Compound & Symmetry & Method & Surface energy [J/m2] \\
\hline
AgCuLi4Sb2(102) & I-42d, no. 122 & r2SCAN+rVV10 & 0.70 \\